DFT results

| Formula | Space group | Method | Crystal density [g/cm³] | Nearest-neighbor distance averaged over all atoms [Å] | Unit cell dimension a [Å] | min. NN distance for Bi [Å] | experiment |
|---|---|---|---|---|---|---|---|
| BiSb | F-43m | DFT-LDA | 6.457 | 3.023 | 6.981 | 3.023 | BiSb (R-3m): density 8.392 g/cm³ (284.15 K, specific gravity of Bi-Sb alloy) |